Simulation summary

With r²SCAN, we obtain for cubic MoSrF6 in Fm-3m, No. 225 a V/N of 20.8 A^3/atom.

Calculations on monoclinic ZrHfS3 in C2/m, No. 12 with r²SCAN yield a V/N of 20.1 A^3/atom.

With SevenNet-0 (machine-learned potential), we obtain for hexagonal Al3MnNi2Y3 in P-62m, No. 189 a V/N of 18.4 A^3/atom.

Calculations on tetragonal Ni6Fe6CoMn3 in I4mm, No. 107 (-1.5% uniaxial strain along [001]) with MACE-MPA-0 (machine-learned potential) yield a V/N of 11.6 A^3/atom.

With TM, we obtain for Al5InP2As4 in P3m1 (+1% uniaxial strain along [1-100]) a V/N of 22.7 A^3/atom.

Calculations on monoclinic BiSb3S2Se2Te2 in Pm, No. 6 (-2.4% uniaxial strain along [100]) with rev-vdW-DF2 yield a V/N of 28.8 A^3/atom.

With SCAN, we obtain for tetragonal Li2MgSiSe4 in I-42m, No. 121 a V/N of 23.4 A^3/atom.

Calculations on tetragonal NbNiGe2 in P4/nmm, No. 129 (spins alternating (110) planes) with PBEsol yield a V/N of 14.6 A^3/atom.